Calculated properties

Calculations on the ligand transfer F* + SiHCl(CH3)2 → Cl* + SiHF(CH3)2, which hands Cl to a top Al atom (originally bonded to 2 O and 2 F) on fluorinated α-Al₂O₃ (0001) surface with an F coverage of 10.2 nm⁻² (A = 1.37 nm² per surface cell) with r²SCAN+rVV10 (remark: not checked against measurements; the starting site has a lower form) yield an adsorption energy E_ads prior to reaction, with negative values for exothermic adsorption of -0.75 eV, an energy change of reaction, separated reactants to products after desorption of -0.19 eV, an energy change from the separated reactants to the products as adsorbed, desorption not included of -0.84 eV and an E_des of the gaseous product of 0.65 eV.
With harmonic transition-state theory on rev-vdW-DF2, we obtain for the reaction CH3CH2CH2* → CH3CHCH2* + H* on Si-terminated tetragonal WSi2(112) (remark: this method missed its lab check on barriers; the barrier may be too low, as DFT didn't follow the whole path) a log10 of the forward rate constant in s⁻¹ at 200 °C of -3.6, a log10 of the forward rate constant in s⁻¹ at 300 °C of -0.6, a log10 of the forward rate constant in s⁻¹ at 400 °C of 1.5 and a log10 of the backward rate constant in site⁻¹ s⁻¹ at 300 °C and unit coverages of 1.0.
Calculations on an isolated Al atom on suspended defect-free single-layer 2H-WSe₂, strained 6% biaxially in tension (at the preferred binding site) with r²SCAN+rVV10 yield an atom-to-midplane distance of the sheet of 0.00 Å, a Bader partial charge of aluminum of 1.91 e, a Hirshfeld atomic spin moment, Al of 0.01 Bohr magnetons, a total spin moment M_tot of 1 Bohr magnetons, a nearest-neighbour Al–Se distance of 2.41 Å and a nearest-neighbour Al–W distance of 2.53 Å.
With r²SCAN+rVV10, we obtain for a shorted capacitor of polar (Pca21) Hf0.5Zr0.5O2 (001) between C-ended TaC(111) electrodes (8 cation planes thick, ordered alloy, rock-salt TaC strained to fit the film, single domain, polarization counted from cubic fluorite, planes counted from the interface that the polarization points away from) (remark: not checked against measurements; an electrode reconstructed; an interface reacted) an average Bader charge of the cations in cation plane 7 of 2.66 e and an average Bader charge of the cations in cation plane 8 of 2.47 e.
With GGA-PBEsol, we obtain for the Al adatom on Al/Ti-terminated L10 TiAl(101) (ideal bulk-truncated surface) (remark: not checked against measurements; may include the magnetism of the slab's underside; uses lower magnetic states in which it wasn't relaxed) an E_form^eff (T = 300 °C, vs. bulk crystal at exact stoichiometry) of 1.11 eV.
Calculations on AlN in the NaCl (B1) structure containing 20.8% scandium on the metal sites (unstressed, disorder represented by a single Al₃₈Sc₁₀N₄₈ quasirandom cell) with HSE06 on r²SCAN+rVV10 geometries (remark: the same calculation in r2SCAN+rVV10 missed its lab check) yield a total energy difference with respect to the wurtzite phase of 180.8 meV per formula unit.
With r²SCAN+rVV10, we obtain for MoO₂Cl₂ adsorbed on Co(0001) precovered with 1 ML H in fcc hollows (molecular adsorption, coverage 1.19 nm⁻²) an energy cost of deforming the surface to its adsorbed geometry of 0.00 eV, an energy cost of distorting the adsorbate from its free geometry to its adsorbed geometry of 0.00 eV, a ΔE_int of the deformed adsorbate and slab of -0.45 eV, a nonlocal correlation contribution to the adsorption energy (dispersion) of -0.34 eV, an adsorption ΔZPE of 0.01 eV and a highest harmonic wavenumber of the adsorbate of 1027 cm-1.
Calculations on an adsorbed Sc atom on the Sc termination of C15 Al₂Sc(100) (bulk-truncated surface, most stable termination) with RPBE (remark: the same calculation in r2SCAN missed its lab check on pure metals' adatoms; its lowest form is Sc on Al's site plus Al adatom; uses lower magnetic states in which it wasn't relaxed; this ideal face wouldn't be stable in equilibrium) yield a diffusion barrier along the slower of two orthogonal surface directions of 1.46 eV, an activation energy of diffusion, formation plus migration (along the slower of two perpendicular surface axes, stoichiometric crystal at 300 °C) of 1.94 eV, a migration barrier counted from the lowest metastable state on its path (along the slower of two perpendicular surface axes) of 0.99 eV, an activation barrier for surface hopping along the faster of two axes at right angles of 1.30 eV, an activation energy of diffusion, formation plus migration (along the faster of two perpendicular surface axes, stoichiometric crystal at 300 °C) of 1.79 eV and a migration barrier counted from the lowest metastable state on its path (along the faster of two perpendicular surface axes) of 0.84 eV.
With r²SCAN+rVV10, we obtain for the reaction F* + H* → HF (ligand's removal by adsorbed hydrogen; following HF → F* + H*) on clean copper (111) surface (lateral cell area of 0.88 nm²) a TS distance between the H and F atoms that become bonded of 1.32 Å, a TS bond length r(H–Cu), shortest of 3 bonds broken in the reaction of 1.86 Å, a TS bond length r(H–Cu), longest of 3 bonds broken in the reaction of 3.21 Å, a TS bond length r(F–Cu), shortest of 3 bonds broken in the reaction of 2.32 Å, a TS bond length r(F–Cu), longest of 3 bonds broken in the reaction of 3.52 Å and a minimum possible magnitude of the imaginary frequency at the saddle point of 1197 cm-1.
Calculations on an adsorbed layer of chlorine atoms on the mixed Mo–N termination of beta-Mo₂N(001) (lateral cell area: 1.08 nm²) with rev-vdW-DF2 yield an electron work function at a surface coverage of 6.5 nm⁻² of 5.40 eV, a mean Bader charge per adsorbate at 6.5 per nm² of -0.54 e, an electron work function at a surface coverage of 7.4 nm⁻² of 5.62 eV, a mean Bader charge per adsorbate at 7.4 per nm² of -0.51 e, an electron work function at a surface coverage of 9.3 nm⁻² of 6.09 eV and a mean Bader charge per adsorbate at 9.3 per nm² of -0.45 e.
With r²SCAN-D4//ωB97X-D3(BJ), we obtain for the gas-phase dissociative ionization e⁻ + ZrHCl2 → ZrHCl⁺ + Cl + 2 e⁻ (remark: not checked against measurements) a thermochemical threshold Eth(0 K) of 12.42 eV.
With RPBE + defect scattering theory, we obtain for a substitutional W impurity at the Si site (W_Si) in TiSi₂ (titanium disilicide) (#63) (Si 4c site with nearest-neighbor Si at 2.51 Å) (remark: not checked against measurements) an orientationally averaged specific residual resistivity (dilute limit) of 94.6 μΩ cm per at.%.
Calculations on the gas-phase reaction GeCl3(acac) → GeCl2(acac) + Cl (acac: acetylacetonato) with PBE0-D3(BJ) yield a Ge-Cl bond length to the leaving ligand in the reactant of 2.186 Å, a total bond order to the leaving ligand (Wiberg-Mayer analysis) of 0.78, a relaxed force constant of the breaking bond of 198 N/m, a Bader charge of the leaving ligand in the reactant of -0.56 e and a vertical bond dissociation energy, electronic energy only of 364 kJ/mol.
Calculations on Ga on Si's site next to Ge on Si's site in diamond cubic Si (Fd-3m) (charge -1, atom: Si with 3 Si at 2.34 to 2.35 Å and 1 Ga at 2.38 Å, 2.4 Å from the defect) with r²SCAN ΔSCF (remark: such values missed their lab check; one k-point can split like atoms by about 0.3 eV; the frozen core may make Si's shifts 10 to 20% too large) yield a Si 2p core-level shift relative to the perfect crystal of -0.72 eV, an initial-state Si 2p binding-energy shift with respect to the pristine crystal of -0.69 eV and a final-state relaxation contribution to the Si 2p BE shift from the perfect-lattice value of -0.03 eV.
With r²SCAN, we obtain for Pt on Ga's site in CuAu-ordered GaAlAs2 (P-4m2) (an ordered alloy) (remark: this charge state isn't settled) a Q_Bader(Pt), q = +1 of -0.29 e, a Q_Bader(Pt), q = 0 of -0.34 e and a Q_Bader(Pt), q = -1 of -0.36 e.
With LAK on r²SCAN geometries, we obtain for an In atom (bonded to 5 O; 3.50 Å from the defect) at an O vacancy holding one H (charge -1; as H on metal; the missing O was bonded to 2 In, 1 Ga and 1 Zn; nearest metals Zn at 1.9 Å, In at 2.0 Å, In at 2.5 Å, Ga at 2.6 Å and Zn at 3.2 Å) in amorphous multicomponent oxide with In, Ga and Zn cations in a mole ratio of 2:1:2 (remark: such values missed their lab check, which had only other elements; a learned potential made the glass; metals trap two of the electrons, and in HSE06 such forms are almost never as stable as charge +1) a ¹¹⁵In nuclear quadrupole coupling constant (C_Q) of 255 MHz.
With HSE06-D3(BJ)//r²SCAN+rVV10, we obtain for a neutral Be atom on In's site in H:InP(001)-2×2 (1.39 nm² periodic cell with one H atom on every dimer) (remark: r2SCAN+rVV10 missed its lab check; a carrier lies partly on the slab's underside; its electronic state is in doubt; may include the trapping of the dopant's carrier) a segregation energy from the tenth atomic layer to the second atomic layer (negative if favourable) of -0.20 eV, a segregation energy from the tenth atomic layer to the fourth atomic layer (negative if favourable) of -0.41 eV, a segregation energy from the tenth atomic layer to the sixth atomic layer (negative if favourable) of -0.04 eV and a segregation energy from the tenth atomic layer to the eighth atomic layer (negative if favourable) of -0.10 eV.
With HSE06 on r²SCAN geometries, we obtain for a Zn atom (bonded to 4 O; 3.43 Å from the defect) at interstitial H (charge -1; as a hydroxyl; nearest metals Zn at 2.5 Å, Zn at 2.5 Å, Zn at 2.6 Å, Zn at 2.6 Å and In at 2.7 Å) in amorphous oxide of In and Zn in the atomic ratio 1:2 (remark: such values missed their lab check; a learned potential made the glass; it may ionize in a larger cell; metals trap two of the electrons, and in HSE06 such forms are almost never as stable as charge +1) a C_Q (e²qQ/h) of ⁶⁷Zn of 31.7 MHz.
With rev-vdW-DF2, we obtain for Ti-substituted PtSi(011) (Si-terminated, one Si → Ti, site depth 1.9 Å) (b < a < c setting) a Ti z-coordinate relative to the top atoms of the clean slab (positive towards vacuum) of -2.01 Å, an off-center displacement of Ti of 0.23 Å, a r(Ti–nearest Pt) of 2.51 Å, a r(Ti–nearest Si) of 2.82 Å, a net charge on titanium (Bader partitioning) of 1.45 e and a maximum host-atom displacement of 0.26 Å.
Calculations on the reaction SiH3Cl* → SiH2Cl* + H* on Si-terminated tetragonal MoSi2(112) with rev-vdW-DF2 (remark: not checked against measurements) yield an energy change of the surface reaction, each species adsorbed on its own of -1.08 eV.
Calculations on a shorted capacitor of tetragonal (P4mm) PbZr0.5Ti0.5O3 (001) between VO2-ended SrVO3(001) electrodes (17 cation planes thick, ending in PbO, ordered alloy, cubic perovskite SrVO3 strained to fit the film, abrupt single-domain model) with spin-polarized r²SCAN+rVV10 on geometries relaxed without spin (remark: the same calculation in r2SCAN+rVV10 missed its lab check; sensitive to spin; a band edge is near the Fermi level in r2SCAN+rVV10, so carriers may spill into the film; includes any change in the interface's bonding) yield a ΔΦB for electrons (P away from electrode − P toward electrode) of 1.07 eV.
Calculations on substitutional N at the O site in a-InGaZnO with In:Ga:Zn = 1:1:2 (O site with In–O bonds of 2.04 and 2.17 Å and Zn–O bonds of 2.07 and 2.10 Å before substitution) with DD-PBE0 (remark: a learned potential made the glass; not checked against measurements, and a related check on crystals missed; one site in one model) yield a ΔE for filling V_O with ½N₂ (q = 0 → -1, EF = E_CBM, negative if favorable) of 0.42 eV and a ΔE for filling V_O with ½N₂ (q = +2 → -1, EF = E_CBM, negative if favorable) of -1.75 eV.
With r²SCAN-D4//ωB97X-D3(BJ), we obtain for electron-induced dipolar dissociation (DD) of an isolated Ga(NH₃) molecule into [NH₃]⁺ and Ga⁻ (remark: not checked against measurements; an atom's spin-orbit lowering may be too small) a thermochemical threshold Eth(0 K) of 9.94 eV.
With ωB97M-V//ωB97X-D3(BJ), we obtain for gaseous AlH2(tBu) (name: (tert-butyl)dihydridoaluminium) a C 2p contribution to the hole orbital after ionisation without geometry relaxation of 55 %, a H 1s contribution to the hole orbital after ionisation without geometry relaxation of 27 %, an Al 3p contribution to the hole orbital after ionisation without geometry relaxation of 13 % and an RMS radius of the orbital vacated by vertical ionization of 1.9 Å.